Compound & Functional & Lattice constant a [Å] & Lattice constant c [Å] & measured \\
\hline
wurtzite InN & DFT-PBE & 3.583 & 5.791 & a = 3.54, c = 5.71 Å (wurtzite) \\